{"formula": "Ca2K2PAs", "sg": "P4mm", "xc": "DFT-PBEsol", "bulk elastic modulus [GPa]": 25}
{"formula": "AlCd2Ca3", "sg": "P4/mmm", "xc": "DFT-PBEsol", "ρλ product along [001] [10⁻¹⁶ Ω m²]": 15.57}
{"formula": "PtRuLa2Si6", "sg": "Amm2", "xc": "PET-OMat-S (machine-learned potential)", "enthalpy of formation [eV atom⁻¹]": -0.8}
{"formula": "In4AsBi3", "sg": "P-43m", "xc": "DFT-PBEsol", "lowest ω_opt(Γ) (< 0 if imaginary) [cm^-1]": 23.21}